We ran PBE+D3(BJ) on a sheet of 6H-CdI2 (P3m1, no. 156) (4-layer stack) and found that its mean distance to the nearest neighbour is 2.998 Å, its height between the outermost atoms is 24.08 Å and its mean spacing of the layers is 6.870 Å.

When the (100) surface of NbAsP (C2/m) (8.0 Å film) is calculated with PBE, the mean distance to the nearest neighbour is 2.571 Å, the distance between the film's outermost nuclei is 6.054 Å and the shortest distance between two atoms is 2.454 Å.

We ran rev-vdW-DF2 on a sheet of MoSn2S6 (C2/m) (2 layers) and found that its mean distance to the nearest neighbour is 2.467 Å, its height between the outermost atoms is 9.119 Å and its mean spacing of the layers is 5.706 Å.

We ran PBE on a (100) slab of Na6PbO5 (I4mm, no. 107) (thickness t = 7.8 Å) and found that its mean distance to the nearest neighbour is 2.205 Å, its distance between the film's outermost nuclei is 7.637 Å and its shortest distance between two atoms is 2.119 Å.

When a (11-20) slab of Zn5S3Se2 (R3m, no. 160) (thickness t = 7.9 Å) is calculated with PBE, the mean distance to the nearest neighbour is 2.334 Å, the distance between the film's outermost nuclei is 6.569 Å and the shortest distance between two atoms is 2.267 Å.

When a (100) slab of Ag2BrI (C2/m, no. 12) (thickness t = 6.4 Å) is calculated with PBE (remark: doubtful: the cells may differ in a second way, such as a distortion that only some of them made, so their differences needn't come from the stated change), the mean distance to the nearest neighbour is 2.717 Å, the distance between the film's outermost nuclei is 6.086 Å and the shortest distance between two atoms is 2.670 Å.

We ran PBEsol on the (100) surface of Co3Pd (Imm2) (7.7 Å film) and found that its mean distance to the nearest neighbour is 2.383 Å, its distance between the film's outermost nuclei is 6.813 Å and its shortest distance between two atoms is 2.315 Å.

We ran PBE on a (100) slab of Pd2Ni3 (C2/m, no. 12) (thickness t = 11.2 Å) and found that its mean distance to the nearest neighbour is 2.527 Å, its distance between the film's outermost nuclei is 10.14 Å and its shortest distance between two atoms is 2.493 Å.

We ran PBEsol on a (11-20) slab of Si2CGe (P63mc, no. 186) (thickness t = 8.6 Å) and found that its mean distance to the nearest neighbour is 2.008 Å, its distance between the film's outermost nuclei is 8.453 Å and its shortest distance between two atoms is 1.814 Å.

We ran PBEsol on a (100) slab of InAl2PAs2 (I-4m2, no. 119) (thickness t = 10.1 Å) and found that its mean distance to the nearest neighbour is 2.435 Å, its distance between the film's outermost nuclei is 8.821 Å and its shortest distance between two atoms is 2.347 Å.

When the (001) surface of PdSe2 (Pa-3) (6.1 Å film) is calculated with LDA, the mean distance to the nearest neighbour is 2.452 Å, the distance between the film's outermost nuclei is 4.587 Å and the shortest distance between two atoms is 2.431 Å.

When a (110) slab of TiWCr2C2 (P4mm, no. 99) (thickness t = 8.5 Å) is calculated with PBEsol (remark: doubtful), the mean distance to the nearest neighbour is 1.973 Å, the distance between the film's outermost nuclei is 6.776 Å and the shortest distance between two atoms is 1.901 Å.

When a (110) slab of pyrite-type NiS2 (Pa-3, no. 205) (thickness t = 3.9 Å) is calculated with PBEsol, the mean distance to the nearest neighbour is 2.103 Å, the distance between the film's outermost nuclei is 4.471 Å and the shortest distance between two atoms is 2.088 Å.

When a (010) slab of BaSrRh4Ge4 (C2/m, no. 12) (thickness t = 8.4 Å) is calculated with PBEsol, the mean distance to the nearest neighbour is 2.554 Å, the distance between the film's outermost nuclei is 6.986 Å and the shortest distance between two atoms is 2.333 Å.

When a (10-10) slab of RhCo (P63/mmc, no. 194) (thickness t = 9.2 Å) is calculated with PBE, the mean distance to the nearest neighbour is 2.521 Å, the distance between the film's outermost nuclei is 8.250 Å and the shortest distance between two atoms is 2.482 Å.

We ran LDA on a (11-20) film of InGaAlAs3 (about 8 Å thick (on the ordered crystal's own axes), with Sb for the outermost As) and found that its mean distance to the nearest neighbour is 2.463 Å, its height between the outermost atoms is 7.560 Å and its distance from a replaced site to the nearest atom of the rest of the film is 2.628 Å.

When a (0001) slab of hexagonal Ni3Sn (thickness t = 6.3 Å) is calculated with PBEsol, the mean distance to the nearest neighbour is 2.525 Å, the distance between the film's outermost nuclei is 4.503 Å and the shortest distance between two atoms is 2.499 Å.

We ran PBE on a (100) slab of BiCuSeO (P4/nmm, no. 129) (thickness t = 7.9 Å) and found that its mean distance to the nearest neighbour is 2.288 Å, its distance between the film's outermost nuclei is 6.101 Å and its shortest distance between two atoms is 2.131 Å.

We ran PBE on a (001) slab of AgAs2 (Pnnm, no. 58) (thickness t = 6.8 Å) and found that its mean distance to the nearest neighbour is 2.528 Å, its distance between the film's outermost nuclei is 4.561 Å and its shortest distance between two atoms is 2.454 Å.

When a (11-20) slab of CdHg2Te3 (P3m1, no. 156) (thickness t = 9.2 Å) is calculated with r²SCAN, the mean distance to the nearest neighbour is 2.778 Å, the distance between the film's outermost nuclei is 7.577 Å and the shortest distance between two atoms is 2.767 Å.

When a (111) slab of α-Fe (thickness t = 8.1 Å) is calculated with PBEsol, the mean distance to the nearest neighbour is 2.351 Å, the distance between the film's outermost nuclei is 7.050 Å and the shortest distance between two atoms is 2.321 Å.

When a sheet of InGaSe2 (P-3m1, no. 164) (3-layer stack) is calculated with PBE+D3(BJ), the mean distance to the nearest neighbour is 2.571 Å, the height between the outermost atoms is 21.51 Å and the mean spacing of the layers is 8.196 Å.

When a (100) slab of RhPd2 (C2/m, no. 12) (thickness t = 6.7 Å) is calculated with PBE, the mean distance to the nearest neighbour is 2.716 Å, the distance between the film's outermost nuclei is 4.598 Å and the shortest distance between two atoms is 2.693 Å.

When a (001) slab of BaSi (Cmcm, no. 63) (thickness t = 8.2 Å) is calculated with PBEsol, the mean distance to the nearest neighbour is 2.859 Å, the distance between the film's outermost nuclei is 6.682 Å and the shortest distance between two atoms is 2.369 Å.

We ran PBEsol on the (100) surface of MgTe3 (P-421m) (7.8 Å film) (remark: doubtful: the cells may differ in a second way, such as a distortion that only some of them made, so their differences needn't come from the stated change) and found that its mean distance to the nearest neighbour is 2.865 Å, its distance between the film's outermost nuclei is 6.137 Å and its shortest distance between two atoms is 2.849 Å.

We ran PBE on a (0001) slab of trigonal Te (P3121, no. 152) (thickness t = 4.0 Å) and found that its mean distance to the nearest neighbour is 2.600 Å, its distance between the film's outermost nuclei is 1.394 Å and its shortest distance between two atoms is 2.600 Å.

We ran PBE on a (101) slab of ThCr2Si2-type BaCo2As2 (thickness t = 11.4 Å) and found that its mean distance to the nearest neighbour is 2.476 Å, its distance between the film's outermost nuclei is 10.22 Å and its shortest distance between two atoms is 2.217 Å.

We ran PBE on the (110) surface of SnSiC2 (I-42d) (8.4 Å film) and found that its mean distance to the nearest neighbour is 1.931 Å, its distance between the film's outermost nuclei is 7.226 Å and its shortest distance between two atoms is 1.798 Å.

When the (0001) surface of alpha-Zr (P63/mmc) (7.7 Å film) is calculated with PBEsol, the mean distance to the nearest neighbour is 3.076 Å, the distance between the film's outermost nuclei is 4.933 Å and the shortest distance between two atoms is 3.076 Å.

We ran PBE on a (100) slab of orthorhombic perovskite YScO3 (thickness t = 8.6 Å) and found that its mean distance to the nearest neighbour is 2.081 Å, its distance between the film's outermost nuclei is 7.366 Å and its shortest distance between two atoms is 1.987 Å.

We ran PBEsol on a (110) slab of chalcopyrite MgSiAs2 (thickness t = 10.5 Å) and found that its mean distance to the nearest neighbour is 2.392 Å, its distance between the film's outermost nuclei is 9.350 Å and its shortest distance between two atoms is 2.241 Å.

When a (10-10) slab of Mg5In (P-62m, no. 189) (thickness t = 14.4 Å) is calculated with PBE, the mean distance to the nearest neighbour is 3.133 Å, the distance between the film's outermost nuclei is 12.77 Å and the shortest distance between two atoms is 3.096 Å.